We ran r2SCAN+rVV10 on C12H8Eu2N4O14 (C2/c) and found that its effective hole mass along a direction tilted 2° from the c axis is 2.1 mₑ, its hole effective mass along b is 10 mₑ and its m* of holes at 2° from the normal to (100) is 18 mₑ.

We ran r2SCAN on scandium nickel germanide (ScNi4Ge2) (P42/mnm) and found that its worst-axis ρ0λ is 15.7 ×10⁻¹⁶ Ω m².